At the DFT-PBEsol level, LaB6 in Pm-3m shows a lowest optical phonon at the zone centre (negative if imaginary) of 185.3 cm⁻¹. According to DFT-PBE, IrIn6Si2O8 in Fm-3m (constrained to the IrIn6Ge2O8 lattice) has a computed band gap of 0.0 eV.